Calculated properties

[r²SCAN+DMFT at 600 K with a fixed double counting, paramagnetic, from the conductivity under 0.5 eV] L10 NiPt (P4/mmm), double counting: fixed, kelvin: 600, wavelength: 300: plasma energy from the DMFT conductivity integrated up to 0.5 eV = 7.10 eV
[r²SCAN+DMFT at 600 K with a fixed double counting, paramagnetic, from the conductivity under 0.5 eV] Y2Co5B4 (Fmmm): plasma energy from the DMFT conductivity integrated up to 0.5 eV = 3.28 eV
[r²SCAN+DMFT at 600 K, paramagnetic, from the conductivity under 0.5 eV] hexagonal Ti4AlC3 (P63/mmc, #194): plasma energy from the DMFT conductivity integrated up to 0.5 eV = 3.54 eV
[r²SCAN+DMFT at 600 K with no U on the anions, paramagnetic, from the conductivity under 0.5 eV] O3-NaTiO2: plasma energy from the DMFT conductivity integrated up to 0.5 eV = 2.84 eV
[r²SCAN+DMFT at 600 K with no U on the anions and a fixed double counting, paramagnetic, from the conductivity under 0.5 eV] tetragonal LaCoSb2 (P4/nmm, #129): plasma energy from the DMFT conductivity integrated up to 0.5 eV = 4.76 eV
[r²SCAN+DMFT at 600 K with a fixed double counting, paramagnetic, from the conductivity under 0.5 eV] ZrMnFe (Amm2): plasma energy from the DMFT conductivity integrated up to 0.5 eV = 4.16 eV
[r²SCAN+DMFT at 600 K with no U on the anions, paramagnetic, from the conductivity under 0.5 eV] rhombohedral NaTi8O13 (R-3, #148): plasma energy from the DMFT conductivity integrated up to 0.5 eV = 2.01 eV
[r²SCAN+DMFT at 600 K with a fixed double counting, paramagnetic, from the conductivity under 0.5 eV] tetragonal PrMn2Si2 (I4/mmm, #139): plasma energy from the DMFT conductivity integrated up to 0.5 eV = 3.02 eV
[PBEsol+DMFT at 600 K with no U on the anions, paramagnetic, from the conductivity under 0.5 eV] trigonal Bi2FeO6 (P312, #149), double counting: following, bands: pbesol, kelvin: 600, wavelength: 633: plasma energy from the DMFT conductivity integrated up to 0.5 eV = 1.81 eV
[r²SCAN+DMFT at 600 K with a fixed double counting, paramagnetic, from the conductivity under 0.5 eV] hexagonal WCo3 (P-6m2, #187): plasma energy from the DMFT conductivity integrated up to 0.5 eV = 5.39 eV
[r²SCAN+DMFT at 600 K with a fixed double counting, paramagnetic, from the conductivity under 0.5 eV] monoclinic FeSiB (C2/m, #12), double counting: fixed, kelvin: 600, wavelength: 633: plasma energy from the DMFT conductivity integrated up to 0.5 eV = 2.92 eV
[r²SCAN+DMFT at 600 K with no U on the anions and a fixed double counting, paramagnetic, from the conductivity under 0.5 eV] monoclinic Fe3RhAs8 (P2/m, #10): plasma energy from the DMFT conductivity integrated up to 0.5 eV = 1.81 eV
[r²SCAN+DMFT at 600 K with a fixed double counting, paramagnetic, from the conductivity under 0.5 eV] Fe5Ga3Ge2 (Cmcm): plasma energy from the DMFT conductivity integrated up to 0.5 eV = 3.76 eV
[r²SCAN+DMFT at 600 K with no U on the anions, paramagnetic, from the conductivity under 0.5 eV] 413 MAX phase AlTi4N3, double counting: following, bands: r2scan, kelvin: 600, wavelength: 5000: plasma energy from the DMFT conductivity integrated up to 0.5 eV = 3.06 eV
[r²SCAN+DMFT at 600 K with a fixed double counting, paramagnetic, from the conductivity under 0.5 eV] hexagonal Mg2Mn3Al (P63/mmc, #194), double counting: fixed, bands: r2scan, kelvin: 600, wavelength: 5000: plasma energy from the DMFT conductivity integrated up to 0.5 eV = 3.95 eV
[r²SCAN+DMFT at 600 K with no U on the anions, paramagnetic, from the conductivity under 0.5 eV] hexagonal ZnTi3N2 (P63/mmc, #194): plasma energy from the DMFT conductivity integrated up to 0.5 eV = 3.73 eV
[r²SCAN+DMFT at 600 K with a fixed double counting, paramagnetic, from the conductivity under 0.5 eV] tetragonal YFe2B2 (I4/mmm, #139): plasma energy from the DMFT conductivity integrated up to 0.5 eV = 4.02 eV
[r²SCAN+DMFT at 600 K with a fixed double counting, paramagnetic, from the conductivity under 0.5 eV] TaMn3 (P3m1): plasma energy from the DMFT conductivity integrated up to 0.5 eV = 4.45 eV
[r²SCAN+DMFT at 600 K with a fixed double counting, paramagnetic, from the conductivity under 0.5 eV] hexagonal LuFe2 (P63/mmc, #194): plasma energy from the DMFT conductivity integrated up to 0.5 eV = 4.21 eV
[r²SCAN+DMFT at 600 K with a fixed double counting, paramagnetic, from the conductivity under 0.5 eV] B2 MnNi (Pm-3m, #221): plasma energy from the DMFT conductivity integrated up to 0.5 eV = 4.13 eV
[r²SCAN+DMFT at 600 K with a fixed double counting, paramagnetic, from the conductivity under 0.5 eV] tetragonal PrMn2Ge2 (I4/mmm, #139): plasma energy from the DMFT conductivity integrated up to 0.5 eV = 2.88 eV
[r²SCAN+DMFT at 600 K with U = 0.1 eV, J = 0 eV and a fixed double counting, paramagnetic, from the conductivity under 0.5 eV] tetragonal FeCo3Al2 (P4/mmm, #123), u: 0.1, j: 0.0, double counting: fixed, kelvin: 600, wavelength: 365: plasma energy from the DMFT conductivity integrated up to 0.5 eV = 3.96 eV
[r²SCAN+DMFT at 600 K with no U on the anions, paramagnetic, from the conductivity under 0.5 eV] trigonal Hf2Ti3N4 (P-3m1, #164): plasma energy from the DMFT conductivity integrated up to 0.5 eV = 5.04 eV
[r²SCAN+DMFT at 600 K with a fixed double counting, paramagnetic, from the conductivity under 0.5 eV] tetragonal Co2B (I4/mcm, #140): plasma energy from the DMFT conductivity integrated up to 0.5 eV = 5.01 eV
[PBEsol+DMFT at 600 K with a fixed double counting, paramagnetic, from the conductivity under 0.5 eV] rhombohedral MnFe3Si4 (R3, #146), double counting: fixed, bands: pbesol, kelvin: 600, wavelength: 5000: plasma energy from the DMFT conductivity integrated up to 0.5 eV = 2.99 eV
[r²SCAN+DMFT at 600 K with a fixed double counting, paramagnetic, from the conductivity under 0.5 eV] MnFeAl (P4/nmm): plasma energy from the DMFT conductivity integrated up to 0.5 eV = 3.69 eV
[r²SCAN+DMFT at 600 K with a fixed double counting, paramagnetic, from the conductivity under 0.5 eV] tetragonal Mn3FeAl4 (P4/mmm, #123), double counting: fixed, kelvin: 600, wavelength: 555: plasma energy from the DMFT conductivity integrated up to 0.5 eV = 3.92 eV
[r²SCAN+DMFT at 600 K with a fixed double counting, paramagnetic, from the conductivity under 0.5 eV] cubic Co2FeAl (Fm-3m, #225): plasma energy from the DMFT conductivity integrated up to 0.5 eV = 3.26 eV
[r²SCAN+DMFT at 600 K with no U on the anions and a fixed double counting, paramagnetic, from the conductivity under 0.5 eV] B-phase VO2, double counting: fixed, bands: r2scan, kelvin: 600, wavelength: 633: plasma energy from the DMFT conductivity integrated up to 0.5 eV = 1.97 eV
[r²SCAN+DMFT at 600 K with a fixed double counting, paramagnetic, from the conductivity under 0.5 eV] orthorhombic ScFe6Ga6 (Immm, #71): plasma energy from the DMFT conductivity integrated up to 0.5 eV = 3.82 eV
[r²SCAN+DMFT at 600 K with no U on the anions, paramagnetic, from the conductivity under 0.5 eV] tetragonal TiOF (P4/mmm, #123): plasma energy from the DMFT conductivity integrated up to 0.5 eV = 4.37 eV
[r²SCAN+DMFT at 600 K with a fixed double counting, paramagnetic, from the conductivity under 0.5 eV] cubic MnCu3 (Pm-3m, #221): plasma energy from the DMFT conductivity integrated up to 0.5 eV = 4.60 eV